Computed values

| crystal | space group | case | theory | remark | result |
|---|---|---|---|---|---|
| Zr2VPt | P4/mmm | neutral v_V center, simulation box of 32 atoms | DFT (r2SCAN) | - | mean outward relaxation of the nearest neighbours around the defect -0.078 Å; maximum atomic displacement in the host lattice 0.078 Å |
| VMo7 | R-3m | Nb_V center, 1-in-4 replacement | DFT (r2SCAN) | - | mean density of states in a window of roughly ±0.4 eV centred on EF 0.524 states/eV per atom |
| In5GeSeS3 | Cm | - | DFT (r2SCAN) | - | volumetric mass density 5.946 g/cm^3; ⟨dNN⟩ 2.750 Å; unit-cell edge length a 12.72 Å; lattice parameter b 5.652 Å; cell parameter along the c axis 9.012 Å; β (conventional cell) 134.9 deg |
| HfTi2MoN4(11-20) slab | P-3m1 | 7.3 Å thin film | hybrid DFT (HSE06) | - | WF 3.38 eV |
| YAg8Al4 | C2/m | Cu_Ag center (12-fold site), 1-in-16 replacement | DFT (PBEsol) | - | substitution energy E_sub 0.02 eV |
| Hf3Zr2CN4 | I4/mmm | Bi_Zr center, 1-in-10 replacement | DFT (PBEsol) | - | substitution energy E_sub 7.30 eV |
| Hf2MoFe3 | R-3m | Re_Mo center, 1-in-4 replacement | PET-OMat-S (machine-learned potential) | not the ground state | substitution energy E_sub -0.36 eV |
| ordered Ga0.75Al0.25N(010) slab | Cm | 4.7 Å thin film | DFT (r2SCAN) | - | E_surf 2.19 J m⁻² |
| Ta6NbWC8 | Immm | neutral V_Ta center (site 1 of 3), simulation box of 32 atoms | TM | - | mean density of states in a window of roughly ±0.4 eV centred on EF 0.305 states/eV per atom |
| NiAgCu4Al2 | R3m | neutral Al_Ni center, simulation box of 32 atoms | DFT (PBEsol) | - | mean density of states in a window of roughly ±0.4 eV centred on EF 0.307 states/eV per atom |
| Pt2Au | I4/mmm | (110) surface, 4.0 Å film | HSEsol | - | WF 5.83 eV |
| scandium(III) sulfide | Fddd | Au_Sc center (site 1 of 2), 1-in-16 replacement | hybrid DFT (HSE06) | - | substitution energy E_sub 6.74 eV |